DFT results

DFT (r2SCAN) run on Sn2Cd2MgSe5 [R-3m, no. 166] finished: modulus of rigidity (Hill average) = 28.61 GPa, Young's modulus (Voigt–Reuss–Hill average) = 74.37 GPa, single-crystal elastic constant C11 = 98.82 GPa, single-crystal elastic constant C12 = 42.07 GPa, single-crystal elastic constant C13 = 44.73 GPa
AM05 run on Co3Ir3W2 [Pm, no. 6] (remark: doubtful: it includes the strain energy of another functional's geometry) finished: E_form = -0.24 eV atom⁻¹